1. Ge2 Hf1 Ti2 Zr1 in Fmm2: RPA@r2SCAN formation energy referenced to the I4/mmm phases of HfTiGe and ZrTiGe 0.542 meV per atom